Simulation summary

Formula, Symmetry, Case, Theory, Work function [eV]
Bi2CuNi(11-20), "P-3m1, trigonal", spin-restricted, r2SCAN meta-GGA, 4.4